Crystal & Case & Functional & Remark & Result \\
\hline
the reaction AlCl3F* → AlCl2F* + Cl* on Al-terminated Al3Ti(110) & - & RPBE//rev-vdW-DF2 & this method puts whole depositions too far uphill & reaction energy with each species adsorbed separately -0.41 eV \\
Mo(PF$_{3}$)$_{5}$ adsorbed on the Si-terminated (112) surface of tetragonal MoSi$_{2}$ precovered with Si at 15.7 nm⁻² & supercell area of 1.65 nm² & rev-vdW-DF2 & this method missed its lab check on clean surfaces; the surface itself rearranges; the layer rearranges into a lower form than its reference; the search may have missed a lower arrangement of the layer; the layer is metastable & formation energy ΔE$_{f}$ with respect to solid molybdenum and gaseous HF, PH$_{3}$ and H$_{2}$ -11.22 eV; adsorption energy relative to that on the clean surface (positive = destabilized) -0.81 eV \\
gaseous WCl4⁻ & quartet, anion of: tungsten tetrachloride & ωB97X-D3(BJ) & - & W Hirshfeld charge 0.25 e; Hirshfeld charge per Cl atom -0.31 e; W Hirshfeld spin population 2.44; Hirshfeld spin population per Cl atom 0.14 \\
Al$_{0.67}$Sc$_{0.33}$N (wurtzite), Y content 16.7% of cation sites & single-domain (0001) epitaxial film, +1% biaxial strain, alloy modeled by one Al$_{24}$Sc$_{16}$Y$_{8}$N$_{48}$ SQS & r2SCAN & not checked against measurements & piezoelectric tensor component e$_{33}$ 3.12 C/m2; piezoelectric tensor component e$_{31}$ -0.77 C/m2; piezoelectric tensor component e$_{15}$ -0.17 C/m2; e$_{31}$,eff of a substrate-clamped thin film -3.22 C/m2 \\